Task: estimate the HSE06 on r2SCAN geometries result for a Zn atom (bonded to 4 O at 1.91 to 2.03 Å) in amorphous InGaZnO4 (cooled at 270 K/ps) (defect-free, quenched sample 2) (remark: such values missed their lab check; a learned potential made the glass).
Answer: quadrupole coupling C_Q of ⁶⁷Zn 16.6 MHz